With r2SCAN+rVV10, we obtain for the reaction OH* → O* + H* (ligand's decomposition on a metal; following H2O → OH* + H) on bare Mo(110) facet (1.12 nm² cell) (remark: not checked against measurements) an E<sub>rxn</sub> of -1.11 eV and a ΔE<sub>r</sub> to the product at the lowest-energy site found of -1.17 eV.
With optB88-vdW//r2SCAN+rVV10, we obtain for the reaction HfI4 → HfI3* + I* at a full inhibitor layer of acetic acid (bound by AcOH → C2H3O2* + ½ H2; 7.6 per nm²) on Ru (0001), bare (1.57 nm² cell) (remark: not checked against measurements; the inhibitors move aside, over an unknown barrier) a final-state energy with products adsorbed, relative to reactants at infinite separation of -1.08 eV.
With rev-vdW-DF2, we obtain for Ir(CH<sub>2</sub>CHCHCH<sub>2</sub>)* + O* -> Ir* + CH<sub>2</sub>CHCHCH<sub>2</sub>O* on iridium(211) (remark: this method puts whole depositions too far uphill) a surface reaction energy ΔE, each adsorbate in its own cell of 0.76 eV.
With r2SCAN+rVV10, we obtain for the reaction Hf(NMe2)4 → C8H23HfN4* + H* (by C-H scission; Hf(NMe2)4 = tetrakis(dimethylamido)hafnium) at a full inhibitor layer of methanethiol (bound by MeSH → CH3S* + ½ H2; 8.1 per nm²) on W (110), bare (1.48 nm² cell) (remark: not checked against measurements; a product has no bond to the surface, and might desorb) a final-state energy with products adsorbed, relative to reactants at infinite separation of 0.97 eV.
Calculations on the reaction C-H* + RuO4 → C-(RuO4·H)* at a full inhibitor layer of butylphosphonic acid (bound by BuPO3H2 + OH* → PC4H10O3* + H2O; 0.7 per nm²) on methylated a-SiO<sub>2</sub> (SiOCH model) with 2.8 Si-CH<sub>3</sub> and 1.4 OH per nm² (1.45 nm² cell) with ωB97M-V//r2SCAN+rVV10 (remark: not checked against measurements; one patch of a glass that a learned potential made; the slab may have a lower form) yield a final-state energy with products adsorbed, relative to reactants at infinite separation of -2.12 eV.
With rev-vdW-DF2, we obtain for CO loss from cyclo[C(CCO)CCHCHCH]* on Rh(211) to give cyclo[C(C)CCHCHCH]* and CO* (remark: not checked against measurements) a surface reaction energy ΔE, each adsorbate in its own cell of -0.69 eV.
With optB88-vdW//r2SCAN+rVV10, we obtain for the reaction EtOH → OEt* + H* (by O-H scission; EtOH = ethanol) on Cu (111), bare (0.88 nm² cell) (remark: not checked against measurements) a reaction energy with the products still adsorbed and the surface annealed, referenced to the separated reactants of -0.50 eV.
Calculations on the splitting of adsorbed SiBrCl into adsorbed SiCl and one bromine adatom on the silicon-terminated (10-11) plane of hexagonal MoSi<sub>2</sub> with optB88-vdW//rev-vdW-DF2 (remark: not checked against measurements; the surface itself rearranges) yield a surface reaction energy ΔE, each adsorbate in its own cell of -0.43 eV.
With rev-vdW-DF2, we obtain for the Al(CH<sub>3</sub>)I* fragmentation step giving AlI* + CH<sub>3</sub>* on a θ-CuAl<sub>2</sub>(001) slab terminated by Al (remark: this method puts whole depositions too far uphill) a surface reaction energy ΔE, each adsorbate in its own cell of 0.23 eV.
Calculations on the ligand transfer O* + CCl4 → O-CCl3* + Cl*, which hands Cl to a top Zr atom (originally bonded to 6 O) on clean m-ZrO<sub>2</sub>(-111) (1.33 nm² cell) with r2SCAN+rVV10 (remark: not checked against measurements; the ligand ends on another atom) yield a product energy with respect to the separated reactants of -3.32 eV.
With r2SCAN on r2SCAN+rVV10 geometries, we obtain for the reaction Si-O + H2O → Si-OH + H-O of one molecule with one Si-O bond in borophosphosilicate glass with three B and two P to 14 Si (modelled as Si28B6P4O75) (at one 1.62 Å bond picked for a low transition state, with the attacked Si bonded to 4 O, and the leaving O to 2 Si at an angle of 133° to the bond) (remark: the same calculation in r2SCAN+rVV10 missed its lab check on reaction energies; the glass is a bond-switching model) an energy change on reaction, starting from the free gas and the gas-free glass (negative when favoured) of -0.39 eV.
With optB88-vdW//rev-vdW-DF2, we obtain for the dissociation of adsorbed NH into adsorbed H and N on Al-terminated Al<sub>3</sub>Ta(110) (remark: not checked against measurements) a surface reaction energy ΔE, each adsorbate in its own cell of 0.91 eV.